Computed values

LiLuTe2 (P-3m1), (11-20) surface, 4.2 Å film
functional: HSE06 hybrid DFT
E_surf: 0.35 J/m^2

Sr2AgCu3P4 (C222, no. 21), substitutional Mn on the Cu site (Mn(Cu)) (5-fold site), 1 of 9 replaced
functional: r2SCAN+rVV10
density of electronic states g(E) within roughly 0.4 eV on either side of the Fermi level: 0.312 states/eV per atom